Simulation summary

At the RPA@PBEsol level, Ni3Co2Fe2 [No. 65] (remark: doubtful: it includes the strain energy of another functional's geometry) shows an E_f of 0.0 eV atom⁻¹.
At the DFT-r2SCAN level, HgCd5S4Se2 [No. 156] shows an E_f of -0.7 eV atom⁻¹.
At the OFR2 level, SnSeO5 [C2/c] (remark: doubtful: it includes the strain energy of another functional's geometry) shows an E_f of -1.0 eV atom⁻¹.
At the SOGGA level, NiCoCeP2 [No. 129] (remark: doubtful: it includes the strain energy of another functional's geometry) shows an E_f of -1.2 eV atom⁻¹.